- Be2MgZn2O5 in Cm: LAK (remark: doubtful: it includes the strain energy of another functional's geometry) mixing energy relative to Be₂Zn₃O₅ and Be₂Mg₃O₅ in the Imm2 structure -2.591 meV atom⁻¹